Computed values

Crystal & Symmetry & Theory & Formation energy [eV/atom] \\
\hline
ordered SrMgSi$_{0.5}$Ge$_{0.5}$ & P4mm & PBEsol & -0.5 \\
Ti$_{3}$VC$_{4}$ & I4/mmm & LDA & -0.8 \\